First-principles data

At the transition-state theory on r2SCAN+rVV10 (no better than guessing on published processes) level, the initial uptake of MoO2Br2 after the inhibitor acetylacetone (enol) (100 Pa; a full layer wherever it stays) on bare Mo(110) vs. amorphous Si$_3$N$_4$ (4.3 nm⁻² NH$_2$, 4.3 nm⁻² NH) (precursor partial pressure 10 Pa) (remark: this method missed its lab check on sticking probabilities; first steps on ideal surfaces, not a film's selectivity; one patch of a glass that a learned potential made; the slab has a lower form; this approach missed its lab check on selectivity; uptake on Mo(110) is rough) shows an orders of magnitude by which uptake on Mo(110) is faster than on Si$_3$N$_4$ at 250 °C of -2.7.